Computed values

When AuAsO2 in R-3m is calculated with PBE, the harmonic mean of the directional hole effective masses is 1.422 m_0.
When CuAlSb2P2 in C2 is calculated with MACE-MPA-0 (machine-learned potential), the heat of formation is 0.03 eV/atom.